{"compound": "clean Mo(110) versus NH2-terminated AlN(0001) with one quarter of the top Al atoms carrying NH3 instead", "system": "initial uptake of Mo(CO)6 with no inhibitor, under 10 Pa of precursor", "method": "transition-state theory on rev-vdW-DF2//r2SCAN+rVV10 (no better than guessing on published processes)", "remark": "this method missed its lab check on sticking probabilities; first steps on ideal surfaces, not a film's selectivity; this approach missed its lab check on selectivity; uptake on Mo(110) may be too high", "log10 of the Mo(110)/AlN uptake rate ratio at 150 °C": 17.5, "log10 of the Mo(110)/AlN uptake rate ratio at 250 °C": 14.8, "log10 of the Mo(110)/AlN uptake rate ratio at 350 °C": 13.0}